Computed values

When hcp Ru (11-21)[1-100] symmetric tilt grain boundary containing Pt (most stable site, one solute atom per 0.84 nm²) is calculated with DFT (r2SCAN), the shortest Pt-Ru distance from the solute is 2.62 Å, the Bader charge of the Pt solute is -0.59 e, the Hirshfeld-partitioned magnetic moment of solute Pt is 0.00 μB and the atomic volume of the Pt solute (Voronoi) is 14.1 Å³.